{"formula": "BaHfGe2Cl", "sg": "No. 9", "case": "uniaxial strain ∥ [100]: +2.4%, transverse dimensions constant", "xc": "r2SCAN", "N(E) within ~0.2 eV of E_F [states/eV per atom]": 0.318, "energy difference ΔE with respect to the unstrained lattice [meV per atom]": 2.721, "σ (uniaxial, tension positive) [GPa]": 1.517}
{"formula": "gadolinium arsenide (GdAs)", "sg": "No. 225", "xc": "r²SCAN+D3(BJ)", "N(E) within ~0.2 eV of E_F [states/eV per atom]": 0.062, "spin polarization around the Fermi energy [%]": 71.87, "maximum local spin moment [μ_B]": 6.787}
{"formula": "Ir2PdNiSi4", "sg": "Pm", "case": "+4.5% shear strain between [100] and [010]", "xc": "r2SCAN", "N(E) within ~0.2 eV of E_F [states/eV per atom]": 0.238}
{"formula": "RbMnTe2", "sg": "No. 119", "case": "under biaxial strain of -1.5% in the (001) plane", "xc": "PBEsol", "N(E) within ~0.2 eV of E_F [states/eV per atom]": 0.389, "⟨v_F⟩ [10⁵ m/s]": 3.950, "spin polarization around the Fermi energy [%]": 99.97, "maximum local spin moment [μ_B]": 3.760, "direction-averaged in-plane stress σ_ip (positive for tension) [GPa]": -0.215}
{"formula": "rock-salt lanthanum monotelluride", "xc": "SCAN", "N(E) within ~0.2 eV of E_F [states/eV per atom]": 0.663, "⟨v_F⟩ [10⁵ m/s]": 6.819}
{"formula": "rhombohedral bismuth ferrite", "sg": "No. 161", "case": "under biaxial strain of -3% in the (0001) plane", "xc": "SCAN", "remark": "not the ground state", "N(E) within ~0.2 eV of E_F [states/eV per atom]": 0.244, "spin polarization around the Fermi energy [%]": -18.56, "maximum local spin moment [μ_B]": 4.105, "experiment": "unstrained BiFeO3 (perovskite, R3c): ordered moment 3.7 μB (for Fe, neutron diffraction)"}
{"formula": "Sc3Ta3Al2N2", "sg": "No. 38", "xc": "PBEsol", "N(E) within ~0.2 eV of E_F [states/eV per atom]": 0.556}
{"formula": "Ru2NiGe2Si", "sg": "No. 156", "case": "under 9 GPa pressure", "xc": "optB88-vdW", "N(E) within ~0.2 eV of E_F [states/eV per atom]": 0.944}
{"formula": "YSc", "sg": "No. 187", "xc": "WC", "N(E) within ~0.2 eV of E_F [states/eV per atom]": 1.877, "⟨v_F⟩ [10⁵ m/s]": 2.651}
{"formula": "ZrHf3Si2Ge2", "sg": "No. 6", "xc": "revPBE", "N(E) within ~0.2 eV of E_F [states/eV per atom]": 0.295}
{"formula": "Mn2PI", "sg": "No. 166", "xc": "PBE", "remark": "not the ground state", "N(E) within ~0.2 eV of E_F [states/eV per atom]": 0.673, "⟨v_F⟩ [10⁵ m/s]": 2.532, "spin polarization around the Fermi energy [%]": -27.42, "maximum local spin moment [μ_B]": 2.638}
{"formula": "Ag2CdGeO4", "sg": "No. 164", "xc": "LDA", "N(E) within ~0.2 eV of E_F [states/eV per atom]": 0.339}